Relaxed structures from a DFT study of these cases:
- an O vacancy with added NH near the interface of amorphous SiO2 on amorphous InGaZnO4
- an O vacancy near the interface of amorphous SiO2 on amorphous InGaZnO4

They can include metastable forms and reference structures, such as a clean host or a free molecule. Learned potentials proposed many of the starting structures, and made any amorphous part.

A periodic cell (Ga20HIn20NO149Si35Zn20, charge +1, net moment 1 μB), relaxed in r2SCAN:
246
Lattice="11 0 0 0 11 0 0 0 26.3236" pbc="T T T"
O 4.798 10.32 0.037
Si 9.364 10.084 0.104
O 7.671 9.963 0.184
O 9.822 0.556 0.436
O 6.799 1.865 0.367
Zn 0.338 5.956 0.444
O 4.71 3.64 0.469
O 1.548 7.512 0.476
Zn 8.884 2.144 0.617
Ga 6.33 0.144 0.748
N 2.246 2.678 0.82
O 2.138 10.458 0.805
In 5.441 5.817 0.854
O 9.46 6.1 0.903
O 6.616 7.516 1.128
O 10.03 9.04 1.189
H 1.372 3.998 1.582
In 8.592 7.617 1.889
Ga 0.921 8.695 1.926
Zn 3.62 3.559 2.047
O 0.733 4.65 1.972
In 1.85 1.011 2.195
O 8.881 3.213 2.22
O 6.08 10.793 2.508
O 4.423 5.354 2.63
Zn 4.655 9.359 2.73
O 2.699 8.43 2.827
Ga 10.493 3.581 2.938
O 10.95 7.432 3.096
O 0.74 10.24 3.148
O 5.891 2.843 3.156
O 0.362 2.016 3.297
O 3.518 10.904 3.305
Zn 7.757 2.43 3.535
O 3.116 2.478 3.53
Zn 3.659 6.946 3.696
O 8.153 8.551 3.689
Ga 5.649 4.543 3.846
Zn 7.389 10.282 3.923
O 7.09 5.651 3.958
In 5.012 1.16 4.069
Ga 2.263 9.827 4.144
Zn 0.686 5.948 4.155
O 5.131 8.163 4.248
O 8.544 0.809 4.299
O 10.333 4.526 4.543
In 10.651 0.614 4.689
In 9.952 8.218 4.784
O 2.449 6.047 4.862
Zn 6.844 7.418 4.919
Ga 2.58 2.21 5.274
O 6.106 10.825 5.302
O 1.766 0.565 5.406
O 7.276 3.126 5.537
O 4.801 4.598 5.47
In 8.367 4.944 5.496
O 2.696 9.011 5.702
O 10.63 9.834 5.787
O 8.642 6.98 5.891
O 4.295 1.908 5.97
Zn 4.986 9.264 5.996
O 0.239 6.989 6.058
O 10.14 1.86 6.343
O 1.885 3.583 6.32
Ga 3.181 5.006 6.28
In 7.97 1.263 6.419
Zn 10.893 3.647 6.423
Ga 1.905 7.576 6.556
Ga 5.624 3.488 6.765
O 6.236 7.928 6.947
O 9.489 4.78 7.318
In 2.014 10.504 7.273
O 3.04 6.42 7.42
O 8.201 10.483 7.443
Ga 10.027 6.645 7.495
O 6.167 1.815 7.636
O 6.661 4.899 7.611
O 4.238 10.133 7.608
Ga 4.534 0.946 7.718
Zn 10.066 9.828 7.666
O 4.036 3.937 7.921
Ga 7.536 8.829 7.901
O 2.759 1.292 8.191
O 1.563 8.626 8.163
O 9.242 8.126 8.299
Zn 10.384 1.661 8.411
Zn 5.693 6.6 8.38
O 0.342 0.001 8.488
O 8.516 2.228 8.47
Ga 2.419 3.062 8.466
Ga 7.968 4.026 8.648
O 0.572 3.269 8.749
O 0.396 6.162 8.745
Ga 6.826 1.471 9.443
In 2.299 6.974 9.407
O 4.362 7.628 9.483
O 6.859 9.099 9.607
O 5.036 0.716 9.701
Ga 10.785 4.703 9.654
In 4.776 9.604 9.788
O 6.633 3.308 9.932
Zn 4.849 4.114 9.886
O 8.954 4.936 9.932
Zn 0.925 9.673 10.017
O 3.14 3.047 10.256
O 6.275 6.09 10.409
O 3.476 5.567 10.582
O 2.844 10.129 10.741
O 7.675 0.699 10.868
In 8.366 9.63 10.941
O 10.307 10.356 10.861
In 3.132 1.137 10.987
O 1.384 8.017 11.075
Ga 7.924 5.86 11.227
O 0.538 4.999 11.315
Ga 4.778 6.736 11.319
O 9.761 2.537 11.406
Zn 2.357 4.279 11.536
O 8.947 7.328 11.659
Ga 10.566 0.92 11.84
In 7.737 2.652 11.851
O 1.265 1.63 11.958
O 4.776 8.521 12.015
O 5.695 2.521 12.337
In 0.141 6.931 12.348
Zn 10.564 3.86 12.596
O 7.6 4.654 12.582
In 2.7 8.951 12.729
O 7.589 9.494 12.868
O 3.592 1.119 13.058
O 4.571 5.737 13.063
O 9.917 0.08 13.418
O 2.191 6.887 13.375
Si 5.099 1.547 13.528
O 2.454 4.189 13.461
Ga 5.761 9.209 13.521
O 5.926 0.148 13.642
O 10.222 5.523 13.623
Zn 8.514 7.9 13.566
O 10.411 8.415 13.686
O 1.368 10.193 13.732
Zn 7.903 0.209 13.812
In 5.949 4.234 13.899
Si 3.118 5.645 13.887
In 1.894 2.052 13.992
O 8.21 2.122 14.019
O 10.85 2.713 14.125
Si 10.839 9.911 14.136
O 6.613 7.735 14.37
O 4.074 9.225 14.485
O 5.089 2.544 14.773
Si 9.467 2.579 14.972
Si 9.757 5.483 15.173
O 8.646 6.675 15.386
O 9.093 4.058 15.53
O 6.366 5.294 15.544
O 3.435 5.673 15.471
Si 6.989 6.737 15.607
O 10.393 10.052 15.705
O 2.084 2.04 15.972
O 0.042 5.731 16.102
Si 4.048 9.7 16.056
O 9.734 1.578 16.207
O 5.389 10.583 16.247
O 7.906 10.792 16.392
O 2.744 10.539 16.472
Si 9.512 0.035 16.634
O 4.39 3.751 17.04
Si 3.594 5.132 16.997
O 6.643 7.43 17.021
Si 2.465 1.016 17.127
O 4.202 8.462 17.067
Si 6.523 0.193 17.197
O 6.316 1.79 17.344
O 2.091 4.97 17.602
Si 0.587 5.558 17.602
Si 4.971 2.534 17.899
Si 5.25 7.515 17.851
O 3.794 1.425 17.983
O 4.455 6.121 17.956
O 1.269 0.922 18.214
O 0.593 7.051 18.239
O 9.896 10.799 18.174
O 10.591 4.605 18.463
O 6.511 10.538 18.679
Si 10.909 0.738 19.035
O 10.088 2.118 19.26
O 5.728 8.097 19.296
O 5.391 3.1 19.369
O 2.626 8.189 19.552
Si 10.358 3.628 19.727
Si 1.196 7.434 19.673
Si 5.903 9.622 19.857
O 4.39 10.024 20.305
O 3.143 3.985 20.378
O 0.238 0.065 20.46
O 1.427 6.069 20.497
O 0.2 8.421 20.48
Si 4.728 3.867 20.607
O 0.67 3.569 20.657
O 9.147 4.174 20.686
O 5.248 5.394 20.796
Si 3.357 8.898 20.82
Si 1.818 4.609 21.029
O 6.785 9.755 21.2
Si 0.623 9.757 21.309
O 4.071 7.718 21.698
O 2.204 9.653 21.667
O 5.009 3.049 21.976
Si 5.038 6.458 21.992
Si 8.858 3.973 22.259
O 6.526 6.986 22.303
O 7.597 3.003 22.476
O 1.972 4.765 22.628
O 10.859 9.816 22.715
Si 6.78 10.353 22.722
O 6.097 0.82 22.761
Si 6.154 2.413 22.907
O 8.942 8.023 22.858
O 10.183 3.421 23.009
O 8.523 5.395 23.048
O 8.351 10.587 23.097
Si 7.846 6.896 23.18
O 4.424 5.639 23.284
Si 9.468 9.469 23.409
Si 2.97 5.13 23.823
O 6.084 9.373 23.784
O 5.852 2.837 24.448
Si 10.592 3.491 24.577
O 3.05 3.759 24.708
O 2.374 6.398 24.661
O 7.501 6.94 24.779
O 0.792 2.451 24.905
O 9.738 9.421 24.997
O 10.879 5.022 25.079
O 2.868 9.13 25.066
O 3.058 0.998 25.166
Si 2.339 2.467 25.41
O 9.187 3.197 25.368
In 8.676 5.299 25.533
In 6.172 8.495 25.598
Si 2.76 7.609 25.669
Si 3.19 10.514 25.901
Si 6.042 3.154 26.006
O 4.304 7.284 26.162
O 6.877 4.547 26.253

A periodic cell (Ga20HIn20NO149Si35Zn20, charge +1, net moment 1 μB), relaxed in r2SCAN:
246
Lattice="11 0 0 0 11 0 0 0 26.3236" pbc="T T T"
O 6.929 4.539 -0.001
Si 9.265 9.995 -0.002
O 4.742 10.302 0.033
O 9.755 0.591 0.087
O 7.621 10.051 0.095
O 6.732 1.891 0.361
O 4.658 3.756 0.456
O 1.551 7.491 0.529
Zn 8.707 2.28 0.634
Ga 6.237 0.171 0.727
Zn 0.435 5.815 0.652
N 2.299 2.613 0.792
O 2.077 10.438 0.796
In 5.41 5.782 0.92
O 9.526 6.083 0.963
O 6.655 7.479 1.113
O 9.928 9.161 1.2
In 8.633 7.596 1.937
Ga 1.014 8.733 1.951
Zn 2.898 3.971 2.128
In 1.985 1.037 2.242
O 9.03 3.177 2.246
O 0.981 4.774 2.267
O 6.092 10.774 2.481
O 4.303 5.384 2.665
Zn 4.676 9.373 2.767
Ga 10.664 3.605 2.943
O 2.754 8.472 2.854
O 6.005 2.836 3.149
O 10.95 7.514 3.07
O 0.785 10.264 3.145
O 0.431 1.99 3.296
O 3.551 10.945 3.328
O 3.15 2.579 3.547
Zn 7.849 2.481 3.59
O 8.159 8.554 3.701
Ga 5.561 4.5 3.796
Zn 3.676 6.984 3.77
O 7.022 5.619 3.934
Zn 7.406 10.293 3.917
Zn 0.737 5.939 4.005
In 5.05 1.225 4.054
Ga 2.281 9.877 4.194
O 8.581 0.804 4.285
O 5.155 8.186 4.274
O 10.329 4.516 4.558
In 10.677 0.615 4.694
In 9.961 8.206 4.809
O 2.431 6.112 4.925
Zn 6.842 7.394 4.917
Ga 2.599 2.223 5.271
O 6.125 10.856 5.281
O 1.801 0.559 5.414
O 4.785 4.576 5.461
In 8.362 4.941 5.459
O 7.302 3.112 5.569
O 2.714 9.004 5.716
O 10.672 9.829 5.78
O 8.614 6.968 5.867
O 4.31 1.907 5.976
Zn 5.023 9.289 6.01
O 0.219 6.982 6.07
O 10.156 1.854 6.345
O 1.885 3.578 6.334
Ga 3.183 4.998 6.301
In 7.982 1.247 6.427
Zn 10.885 3.659 6.396
Ga 1.912 7.539 6.524
Ga 5.629 3.481 6.761
O 6.233 7.925 6.957
O 9.469 4.773 7.314
In 2.032 10.482 7.288
O 3.058 6.415 7.44
O 8.226 10.45 7.407
Ga 10.039 6.618 7.508
O 6.176 1.806 7.646
O 6.644 4.893 7.62
O 4.257 10.137 7.616
Ga 4.538 0.952 7.727
Zn 10.09 9.8 7.657
O 4.037 3.923 7.926
Ga 7.546 8.811 7.899
O 2.763 1.283 8.2
O 1.559 8.605 8.156
O 9.248 8.104 8.293
Zn 10.396 1.651 8.402
Zn 5.673 6.594 8.374
O 8.524 2.216 8.475
Ga 2.415 3.053 8.47
O 0.348 10.987 8.487
Ga 7.977 4.023 8.631
O 0.572 3.251 8.769
O 0.402 6.135 8.755
In 2.299 6.972 9.405
Ga 6.831 1.471 9.453
O 4.363 7.632 9.495
O 6.871 9.11 9.601
O 5.04 0.716 9.717
Ga 10.787 4.682 9.672
In 4.786 9.605 9.794
O 6.641 3.308 9.934
Zn 4.854 4.112 9.879
O 8.954 4.925 9.934
Zn 0.929 9.666 10.016
O 3.144 3.045 10.26
O 6.275 6.091 10.412
O 3.479 5.566 10.584
O 2.846 10.126 10.744
O 7.682 0.7 10.882
In 8.374 9.625 10.936
O 10.312 10.354 10.86
In 3.137 1.134 10.988
O 1.383 8.014 11.078
Ga 7.924 5.859 11.221
O 0.542 4.994 11.329
Ga 4.778 6.736 11.319
O 9.768 2.542 11.412
Zn 2.365 4.278 11.539
O 8.95 7.324 11.657
Ga 10.569 0.919 11.834
In 7.742 2.667 11.845
O 1.269 1.624 11.962
O 4.776 8.518 12.024
O 5.702 2.52 12.345
In 0.139 6.926 12.349
Zn 10.573 3.856 12.611
O 7.598 4.662 12.587
In 2.699 8.947 12.728
O 7.583 9.485 12.856
O 3.597 1.117 13.061
O 4.568 5.739 13.072
O 9.92 0.077 13.412
O 2.186 6.885 13.381
Si 5.103 1.546 13.533
O 2.453 4.186 13.466
Ga 5.76 9.207 13.527
O 10.213 5.521 13.628
Zn 8.511 7.896 13.565
O 5.927 0.144 13.652
O 10.406 8.41 13.686
O 1.368 10.185 13.739
Zn 7.905 0.214 13.757
In 5.947 4.234 13.9
Si 3.114 5.644 13.892
In 1.896 2.048 13.991
O 8.21 2.117 14.012
O 10.851 2.707 14.138
Si 10.836 9.906 14.135
O 6.623 7.745 14.388
O 4.073 9.221 14.492
O 5.092 2.543 14.779
Si 9.461 2.568 14.973
Si 9.749 5.471 15.177
O 8.646 6.667 15.405
O 9.08 4.047 15.531
O 6.356 5.299 15.547
O 3.422 5.675 15.48
Si 6.99 6.737 15.62
O 10.384 10.045 15.702
O 2.088 2.035 15.97
O 0.041 5.7 16.102
Si 4.045 9.693 16.062
O 9.719 1.567 16.212
O 5.383 10.577 16.263
O 7.901 10.77 16.426
O 2.739 10.531 16.481
Si 9.505 0.023 16.636
O 4.389 3.749 17.036
Si 3.589 5.127 17
O 6.64 7.421 17.038
Si 2.467 1.013 17.126
O 4.197 8.455 17.075
Si 6.518 0.186 17.212
O 6.318 1.785 17.349
O 2.089 4.952 17.614
Si 0.584 5.54 17.602
Si 4.97 2.531 17.892
Si 5.244 7.509 17.86
O 3.795 1.422 17.983
O 4.445 6.116 17.967
O 1.273 0.931 18.217
O 0.59 7.042 18.221
O 9.908 10.785 18.174
O 10.583 4.6 18.477
O 6.492 10.545 18.704
Si 10.912 0.732 19.03
O 10.081 2.104 19.265
O 5.714 8.096 19.308
O 5.383 3.101 19.363
O 2.622 8.176 19.555
Si 10.356 3.613 19.733
Si 1.191 7.42 19.655
Si 5.881 9.621 19.871
O 4.368 10.014 20.323
O 3.144 3.959 20.439
O 0.246 0.057 20.455
O 1.422 6.048 20.467
O 0.192 8.406 20.463
Si 4.736 3.852 20.615
O 0.671 3.547 20.658
O 9.156 4.146 20.716
O 5.243 5.385 20.798
Si 3.346 8.875 20.831
Si 1.805 4.601 21.036
O 6.748 9.757 21.228
Si 0.618 9.739 21.291
O 4.057 7.696 21.712
O 2.189 9.623 21.68
O 5.063 3.029 21.969
Si 5.01 6.426 22.008
Si 8.882 3.939 22.29
O 6.495 6.938 22.357
O 7.646 2.941 22.521
O 1.905 4.81 22.633
O 10.832 9.798 22.691
O 8.924 7.971 22.781
Si 6.744 10.332 22.756
O 6.089 0.808 22.853
Si 6.175 2.408 22.943
O 10.228 3.427 23.044
O 8.528 5.357 23.076
O 8.327 10.54 23.117
Si 7.843 6.851 23.186
O 4.379 5.592 23.282
Si 9.44 9.405 23.346
Si 2.929 5.085 23.831
O 6.053 9.337 23.807
O 5.847 2.899 24.457
Si 10.591 3.47 24.622
O 2.966 3.657 24.629
O 2.376 6.32 24.739
O 7.556 6.947 24.791
O 9.72 9.315 24.945
O 0.706 2.324 24.993
O 2.992 0.916 25.112
O 2.827 9.071 25.071
O 10.93 4.949 25.209
O 9.155 3.178 25.35
Si 2.308 2.39 25.401
In 8.71 5.323 25.593
In 6.136 8.444 25.612
Si 2.75 7.56 25.712
H 10.49 0.877 25.84
Si 3.138 10.462 25.891
Si 5.977 3.227 26.026
O 4.303 7.274 26.195

A periodic cell (Ga20HIn20NO149Si35Zn20, charge +1, net moment 1 μB), relaxed in r2SCAN:
246
Lattice="11 0 0 0 11 0 0 0 26.3236" pbc="T T T"
Si 9.326 9.988 0.093
O 4.698 10.402 0.11
H 1.105 10.865 0.13
O 7.637 9.949 0.156
O 9.902 0.449 0.329
O 6.843 1.849 0.365
O 4.719 3.639 0.494
O 1.521 7.541 0.497
Zn 8.957 2.053 0.599
Zn 0.436 5.816 0.621
O 1.967 10.665 0.551
Ga 6.312 0.153 0.737
N 2.353 2.644 0.779
In 5.356 5.721 0.856
O 9.529 6.007 1.025
O 6.621 7.398 1.122
O 9.95 8.974 1.222
In 8.567 7.498 1.977
Ga 0.814 8.608 2.023
O 9.012 3.159 2.172
Zn 2.849 4.008 2.151
In 1.958 1.144 2.284
O 0.958 4.793 2.274
O 6.086 10.768 2.488
O 4.271 5.378 2.637
Zn 4.671 9.373 2.742
O 2.646 8.463 2.811
Ga 10.599 3.641 2.909
O 0.76 10.293 3.046
O 5.979 2.832 3.153
O 10.866 7.441 3.17
O 3.504 10.944 3.224
O 0.4 2.045 3.327
Zn 7.832 2.46 3.5
O 3.127 2.597 3.558
Zn 3.609 6.984 3.709
O 8.108 8.529 3.717
Ga 5.537 4.503 3.776
O 7 5.623 3.923
Zn 7.377 10.282 3.933
In 5.014 1.211 4.022
Zn 0.691 5.896 4.08
Ga 2.238 9.872 4.126
O 5.091 8.17 4.232
O 8.544 0.806 4.281
O 10.269 4.505 4.557
In 10.643 0.615 4.663
O 2.41 6.118 4.925
Zn 6.778 7.383 4.914
In 9.88 8.194 4.871
Ga 2.578 2.232 5.285
O 6.046 10.827 5.255
O 1.787 0.56 5.359
O 4.767 4.584 5.447
In 8.314 4.934 5.474
O 7.267 3.106 5.566
O 2.68 9.014 5.669
O 10.702 9.822 5.745
O 8.553 6.953 5.91
O 4.298 1.91 5.956
Zn 4.958 9.276 5.986
O 0.187 6.967 6.089
O 10.146 1.837 6.34
O 1.857 3.594 6.328
Ga 3.174 5.004 6.3
In 7.973 1.264 6.421
Zn 10.853 3.647 6.381
Ga 1.891 7.543 6.502
Ga 5.612 3.469 6.737
O 6.185 7.924 6.937
In 1.997 10.481 7.246
O 9.45 4.76 7.318
O 8.225 10.403 7.278
O 3.044 6.428 7.429
Ga 10.021 6.6 7.538
O 6.154 1.788 7.641
O 6.624 4.886 7.61
Zn 10.079 9.794 7.629
O 4.217 10.13 7.606
Ga 4.511 0.943 7.704
O 4.015 3.922 7.91
Ga 7.525 8.803 7.859
O 2.732 1.288 8.142
O 1.543 8.605 8.134
O 9.23 8.108 8.289
Zn 10.379 1.646 8.401
Zn 5.653 6.589 8.361
O 8.502 2.205 8.467
Ga 2.395 3.049 8.464
O 0.328 10.977 8.47
Ga 7.96 4.017 8.626
O 0.554 3.238 8.776
O 0.387 6.124 8.773
In 2.286 6.975 9.394
Ga 6.788 1.478 9.454
O 4.352 7.632 9.491
O 6.861 9.157 9.557
O 5.002 0.722 9.709
Ga 10.775 4.664 9.686
In 4.763 9.608 9.775
O 6.619 3.313 9.928
Zn 4.832 4.113 9.861
O 8.942 4.914 9.933
Zn 0.921 9.672 10.008
O 3.128 3.036 10.249
O 6.278 6.113 10.401
O 3.478 5.561 10.573
O 2.832 10.13 10.744
O 7.661 0.709 10.868
In 8.363 9.639 10.913
O 10.305 10.368 10.855
In 3.136 1.135 11.01
O 1.377 8.014 11.069
Ga 7.92 5.862 11.216
O 0.538 4.987 11.336
Ga 4.775 6.738 11.312
O 9.768 2.542 11.417
Zn 2.363 4.276 11.536
O 8.952 7.325 11.648
Ga 10.575 0.923 11.845
In 7.741 2.667 11.842
O 1.272 1.631 11.98
O 4.774 8.523 12.017
O 5.702 2.517 12.345
In 0.138 6.927 12.347
Zn 10.569 3.857 12.623
O 7.595 4.662 12.579
In 2.701 8.946 12.727
O 7.581 9.496 12.835
O 3.6 1.12 13.078
O 4.572 5.744 13.064
O 9.923 0.077 13.418
O 2.19 6.887 13.378
Si 5.11 1.551 13.542
O 2.461 4.189 13.464
Zn 8.511 7.906 13.55
Ga 5.764 9.213 13.519
O 10.218 5.525 13.635
O 5.936 0.151 13.667
O 10.404 8.412 13.685
O 1.37 10.18 13.737
Zn 7.913 0.216 13.765
In 5.952 4.243 13.9
Si 3.121 5.648 13.891
In 1.904 2.062 14.012
O 8.218 2.123 14.017
O 10.857 2.709 14.147
Si 10.84 9.905 14.139
O 6.636 7.754 14.376
O 4.086 9.231 14.491
O 5.098 2.555 14.782
Si 9.466 2.574 14.984
Si 9.756 5.481 15.187
O 8.652 6.676 15.409
O 9.09 4.054 15.54
O 6.362 5.312 15.543
O 3.435 5.674 15.476
Si 6.997 6.75 15.616
O 10.395 10.048 15.706
O 2.091 2.053 15.993
O 0.047 5.719 16.113
Si 4.059 9.702 16.063
O 9.729 1.571 16.219
O 5.404 10.57 16.285
O 7.917 10.773 16.442
O 2.76 10.554 16.471
Si 9.521 0.026 16.647
O 4.405 3.758 17.047
Si 3.603 5.136 17.003
O 6.641 7.442 17.028
Si 2.486 1.023 17.14
O 4.189 8.456 17.069
Si 6.536 0.191 17.231
O 6.333 1.791 17.354
O 2.102 4.971 17.615
Si 0.594 5.554 17.612
Si 4.991 2.544 17.906
Si 5.248 7.524 17.856
O 3.815 1.435 17.995
O 4.46 6.126 17.967
O 1.304 0.912 18.239
O 0.592 7.051 18.245
O 9.933 10.784 18.181
O 10.604 4.599 18.479
O 6.521 10.564 18.73
Si 10.938 0.722 19.047
O 10.12 2.102 19.269
O 5.719 8.116 19.299
O 5.417 3.117 19.372
O 2.62 8.207 19.558
Si 10.392 3.611 19.737
Si 1.2 7.433 19.677
Si 5.892 9.633 19.884
O 4.375 10.045 20.311
O 3.193 3.991 20.442
O 0.254 0.048 20.476
O 1.458 6.064 20.482
O 0.202 8.403 20.506
Si 4.785 3.878 20.629
O 0.715 3.558 20.652
O 9.185 4.13 20.712
O 5.303 5.41 20.807
Si 3.358 8.905 20.826
Si 1.845 4.613 21.041
Si 0.624 9.741 21.332
O 6.739 9.723 21.257
O 4.105 7.734 21.686
O 2.204 9.633 21.701
O 5.107 3.059 21.986
Si 5.068 6.475 21.997
Si 8.912 3.918 22.287
O 6.547 6.988 22.371
O 7.687 2.907 22.521
O 1.955 4.808 22.64
O 10.849 9.812 22.736
O 6.099 0.795 22.818
O 8.986 7.956 22.823
Si 6.745 10.312 22.782
Si 6.21 2.391 22.944
O 10.263 3.431 23.037
O 8.537 5.334 23.055
Si 7.9 6.833 23.192
O 8.321 10.495 23.162
O 4.424 5.671 23.279
Si 9.468 9.396 23.417
Si 2.969 5.181 23.818
O 6.008 9.375 23.868
O 5.892 2.838 24.471
Si 10.649 3.478 24.612
O 3.083 3.813 24.694
O 2.374 6.44 24.666
O 7.605 6.906 24.801
O 0.854 2.431 24.915
O 3.113 1.038 24.994
O 9.73 9.289 25.009
O 2.854 9.15 25.053
O 10.943 4.984 25.188
Si 2.414 2.504 25.375
O 9.24 3.156 25.378
In 8.734 5.258 25.634
In 6.234 8.386 25.615
Si 2.744 7.628 25.7
Si 3.238 10.583 25.731
Si 6.053 3.156 26.042
O 4.286 7.308 26.2
O 6.917 4.534 26.287

A periodic cell (Ga20HIn20NO149Si35Zn20, charge +1, net moment 1 μB), relaxed in r2SCAN:
246
Lattice="11 0 0 0 11 0 0 0 26.3236" pbc="T T T"
O 6.918 4.528 0.007
Si 9.359 10.108 0.097
O 7.665 9.972 0.184
O 4.746 10.258 0.16
O 6.747 1.875 0.393
O 9.8 0.571 0.488
O 1.589 7.447 0.545
Zn 8.85 2.162 0.61
O 4.675 3.728 0.56
Zn 0.46 5.792 0.622
Ga 6.308 0.143 0.751
N 2.007 2.576 0.753
H 1.086 3.002 0.82
O 2.074 10.359 0.836
In 5.457 5.782 0.95
O 9.559 6.032 0.996
O 10.053 9.043 1.14
O 6.693 7.462 1.169
In 8.688 7.602 1.912
Ga 0.956 8.764 1.883
Zn 3.07 3.838 1.961
In 1.87 1 2.21
O 9.099 3.195 2.223
O 1.022 4.753 2.257
O 6.076 10.813 2.523
O 4.323 5.4 2.682
Zn 4.611 9.412 2.687
O 2.703 8.477 2.861
Ga 10.693 3.627 2.981
O 10.952 7.523 3.095
O 6.043 2.86 3.195
O 0.737 10.297 3.164
O 3.497 10.959 3.328
O 0.543 2.083 3.507
Zn 7.881 2.46 3.483
O 3.232 2.58 3.497
Zn 3.675 7.001 3.732
O 8.178 8.564 3.698
Ga 5.562 4.518 3.814
O 7.023 5.64 3.948
Zn 0.803 5.953 3.898
Zn 7.397 10.298 3.908
In 5.027 1.235 4.02
O 5.141 8.243 4.24
Ga 2.247 9.862 4.18
O 8.569 0.825 4.282
O 10.342 4.567 4.582
In 10.653 0.618 4.727
In 9.964 8.19 4.823
O 2.42 6.167 4.943
Zn 6.831 7.426 4.86
Ga 2.543 2.237 5.167
O 6.138 10.916 5.311
In 8.381 4.962 5.425
O 1.788 0.572 5.451
O 4.781 4.621 5.479
O 7.272 3.166 5.652
O 2.7 9.02 5.729
O 10.674 9.821 5.798
O 8.589 6.99 5.915
O 4.265 1.927 5.963
Zn 5.002 9.319 5.967
O 0.19 7.001 6.141
O 1.871 3.568 6.315
Ga 3.157 5.002 6.281
In 7.891 1.246 6.393
O 10.076 1.883 6.362
Zn 10.86 3.673 6.38
Ga 1.901 7.538 6.508
Ga 5.622 3.505 6.755
O 6.197 7.95 6.932
O 9.408 4.777 7.344
In 2.031 10.494 7.28
O 8.236 10.464 7.372
O 3.017 6.399 7.455
Ga 9.995 6.633 7.546
O 4.267 10.169 7.61
Ga 4.53 0.985 7.657
O 6.146 1.842 7.713
O 6.557 4.896 7.741
Zn 10.084 9.811 7.661
Ga 7.524 8.839 7.836
O 3.997 3.917 7.908
O 1.562 8.621 8.184
O 2.789 1.265 8.309
Zn 5.644 6.631 8.345
Zn 10.351 1.655 8.356
Ga 2.38 3.056 8.423
O 9.202 8.129 8.361
O 0.351 0.018 8.468
O 8.476 2.2 8.578
Ga 7.965 4.024 8.621
O 0.544 3.252 8.736
O 0.337 6.146 8.82
In 2.271 6.956 9.398
O 4.34 7.66 9.482
O 6.852 9.197 9.54
Ga 6.828 1.476 9.558
Ga 10.778 4.645 9.71
O 5.076 0.712 9.811
Zn 4.825 4.136 9.78
In 4.771 9.628 9.76
O 6.596 3.319 10.038
O 8.933 4.877 9.98
Zn 0.93 9.63 9.96
O 3.108 3.076 10.243
O 6.312 6.22 10.402
O 3.526 5.579 10.557
O 2.826 10.103 10.732
O 10.254 10.298 10.733
In 3.076 1.127 10.823
In 8.42 9.392 10.845
O 7.729 0.797 11.082
O 1.389 8.01 11.097
Ga 7.936 5.925 11.178
O 0.606 4.988 11.322
Ga 4.78 6.79 11.278
O 9.88 2.627 11.392
Ga 10.474 0.893 11.65
Zn 2.465 4.298 11.571
O 9.004 7.344 11.633
In 7.868 2.867 11.819
O 1.223 1.447 11.877
O 4.756 8.537 12.037
In 0.181 6.886 12.357
O 5.735 2.637 12.507
O 7.584 4.8 12.598
Zn 10.88 3.788 12.692
In 2.691 8.975 12.706
O 7.524 9.407 12.741
O 3.599 1.095 12.94
O 4.539 5.827 13.071
Zn 7.869 0.292 13.224
O 9.901 0.06 13.277
Si 5.06 1.479 13.484
O 2.397 4.29 13.462
O 2.169 6.983 13.451
Ga 5.75 9.185 13.538
O 5.922 0.135 13.631
O 10.268 5.473 13.616
Zn 8.514 7.915 13.58
O 10.418 8.414 13.64
In 5.939 4.416 13.847
O 1.329 10.252 13.813
In 1.721 1.48 13.939
O 8.221 2.123 13.893
Si 3.078 5.703 13.909
Si 10.754 9.92 14.096
O 10.889 2.581 14.185
O 6.649 7.796 14.475
O 4.048 9.256 14.501
O 5.109 2.602 14.675
Si 9.43 2.514 14.924
Si 9.776 5.428 15.155
O 8.677 6.64 15.366
O 9.08 4.009 15.462
O 3.461 5.696 15.486
O 6.373 5.311 15.564
O 10.253 10.047 15.634
Si 7.037 6.743 15.668
O 2.39 1.857 15.778
O 0.044 5.644 16.112
Si 4.042 9.647 16.099
O 9.581 1.529 16.186
O 5.317 10.623 16.28
O 2.716 10.404 16.62
O 7.83 10.682 16.589
Si 9.415 10.99 16.648
O 4.396 3.706 16.985
Si 3.611 5.11 16.995
O 4.293 8.378 17.044
Si 2.507 0.962 17.098
O 6.726 7.352 17.125
Si 6.448 0.172 17.284
O 6.278 1.783 17.373
O 2.112 4.93 17.601
Si 0.588 5.476 17.615
Si 4.941 2.53 17.938
Si 5.299 7.452 17.904
O 1.198 1.087 18.03
O 3.765 1.418 18.028
O 4.494 6.057 17.981
O 9.96 10.748 18.14
O 0.551 6.965 18.258
O 10.617 4.494 18.463
O 6.334 10.564 18.778
Si 10.949 0.729 18.972
O 10.064 2.042 19.305
O 5.327 3.131 19.391
O 5.708 8.071 19.35
O 2.562 8.05 19.621
Si 1.092 7.366 19.713
Si 10.359 3.556 19.757
Si 5.792 9.596 19.944
O 0.455 0.028 20.325
O 3.133 4.123 20.422
O 0.101 8.416 20.441
O 4.262 9.924 20.372
O 1.223 6.024 20.596
O 0.683 3.486 20.676
Si 4.706 3.889 20.66
O 9.132 4.125 20.673
O 5.341 5.366 20.881
Si 3.277 8.762 20.898
Si 1.756 4.594 21.098
Si 0.586 9.733 21.27
O 6.657 9.758 21.291
O 4.027 7.608 21.765
O 2.114 9.48 21.759
O 4.938 3.017 22.002
Si 5.04 6.394 22.093
Si 8.813 3.976 22.252
O 7.525 3.04 22.49
O 6.478 7.001 22.47
O 10.726 9.943 22.596
O 1.926 4.724 22.693
Si 6.681 10.368 22.812
O 6.017 0.842 22.86
O 8.907 8.066 22.867
Si 6.094 2.44 22.971
O 10.145 3.431 22.985
O 8.539 5.42 23.003
O 8.255 10.618 23.141
Si 7.872 6.895 23.236
O 4.406 5.526 23.335
Si 9.409 9.53 23.393
Si 2.955 5.017 23.889
O 6.013 9.395 23.897
O 5.806 2.9 24.503
Si 10.576 3.409 24.547
O 0.752 2.309 24.723
O 3.018 3.616 24.721
O 2.408 6.277 24.767
O 7.616 6.922 24.85
O 9.756 9.51 24.965
O 2.866 9.035 25.103
O 3.018 0.88 25.201
O 10.936 4.874 25.201
O 9.149 3.138 25.316
Si 2.247 2.328 25.374
In 8.738 5.252 25.636
Si 2.789 7.521 25.735
In 6.213 8.434 25.663
Si 3.158 10.413 25.947
Si 5.979 3.198 26.079
O 4.347 7.247 26.215
